First-principles data

Compound	Symmetry	Functional	Remark	Net magnetic moment [μB/atom]
Bi2FeCrO6	R3	r²SCAN	-	0.20
trigonal NaZn2As2H	P3m1, No. 156	r²SCAN	-	0.00
ilmenite-type LiAsO3	-	r²SCAN	-	0.00
rhombohedral GaGe3As	R-3m, No. 166	r2SCAN+D4	-	0.00
ferroelectric LiTaO3	R3c	HSE06	-	0.00
monoclinic sodium hafnium fluoride (Na2HfF6)	P2_1/c, No. 14	r²SCAN	-	0.00
monoclinic magnesium gallium arsenide (Mg3Ga2As4)	C2, No. 5	r2SCAN+rVV10	-	0.00
monoclinic TiOF2	Pm, No. 6	HSE06	-	0.00
rhombohedral Sc3Al2C2O2N	R-3m, No. 166	r²SCAN	-	0.00
tetragonal molybdenum chromium boride (MoCrB2)	I-4m2, No. 119	r²SCAN	-	0.00
rhombohedral Li2Tm3PS4	R-3m, No. 166	r²SCAN	4f moments left out	0.00
triclinic RbAu(IO3)4	P1, No. 1	r²SCAN	-	0.00
Heusler LuCu2In	Fm-3m, No. 225	r²SCAN	-	0.00
orthorhombic Ba-Pt-Au compound Ba2PtAu	Amm2, No. 38	r²SCAN	-	0.00
ThAg2As2	P63/mmc	HSE06	-	0.00
rhombohedral NbSCl	R3m, No. 160	PBE+D3	-	0.00
hexagonal Fe-Rh compound FeRh3	P6_3/mmc, No. 194	r²SCAN	-	0.00
monoclinic sodium lithium beryllium fluoride (Na3LiBe2F8)	C2/c, No. 15	r²SCAN	-	0.00
monoclinic potassium copper gold sulfide (KCuAu2S2)	P2/c, No. 13	r²SCAN	-	0.00
rhombohedral Ca2PtSiI	R3m, No. 160	r²SCAN	-	0.00
monoclinic lutetium silver scandium oxide (LuAg2ScO4)	P2/m, No. 10	r²SCAN	-	0.00
ScOCl	P4/nmm	r2SCAN+D4	-	0.00
tetragonal Sr-Cd-Bi compound SrCd6Bi	P4/mmm, No. 123	PBE	-	0.00
monoclinic potassium neodymium palladium oxide (KNdPdO3)	C2/m, No. 12	r²SCAN	4f moments left out	0.00
monoclinic GeIr2Se2S	Pc, No. 7	r2SCAN+rVV10	-	0.00
tetragonal CaPb3Cl4F4	P4mm, No. 99	r²SCAN	-	0.00
monoclinic magnesium vanadium oxide (Mg2V2O7)	C2/m, No. 12	r²SCAN	-	0.00
rhombohedral Pb-Bi compound Pb4Bi	R-3m, No. 166	r2SCAN+rVV10	-	0.00
cubic Na-Tm-Hg-Pb compound Na3TmHg2Pb2	Pn-3m, No. 224	r²SCAN	4f moments left out	0.00
AgI	Pc	r2SCAN+D4	-	0.00
Na2Be2AsP	P-6m2	r²SCAN	-	0.00
ZrV2H3	P4/nmm	r²SCAN	the magnetic order is undecided	0.12